Calculated properties

According to PBE, a (10-10) slab of Mg5In in P-62m (t_film = 19.2 Å) has a surface energy γ of 0.72 J m⁻². According to SCAN, a (100) slab of ZrGeO4 in Cmmm (t_film = 13.1 Å) (remark: doubtful: it includes the strain energy of another functional's geometry) has a surface energy γ of 1.05 J m⁻². At the PBE+D4 level, the (010) surface of FeB-type LaSi in Pnma (5.9 Å film) (remark: doubtful: it includes the strain energy of another functional's geometry) shows a surface energy γ of 1.14 J m⁻². According to LDA, a (110) slab of Ni3Sn4 in C2/m (t_film = 11.4 Å) (remark: doubtful: it includes the strain energy of another functional's geometry) has a surface energy γ of 1.38 J m⁻².